DFT results

At the LDA level, InHSe (space group P-1) (remark: doubtful: it relaxed to a cell whose proportions differ from the given one's by over 8%) shows an orientationally averaged effective hole mass (harmonic average) of 0.910 m0.
At the r²SCAN level, CoPdB2 (space group Pmc21) (1 + 1 superlattice) shows an atomic volume of 9.1 Å3/atom.